Calculated properties

formula, case, theory, remark, "binding energy EB in the n-type limit (EF at the Si CBM, reference: H interstitial 8.5 Å into the Si, positive means bound) [eV]"
sulfur substituting for silicon with added hydrogen close to the interface between Si3N4 and Si(001), at a depth of 3.3 Å in the Si from interface 1, DFT (r2SCAN), one site in one model; includes a wider rearrangement of the stack; not checked against measurements, 2.24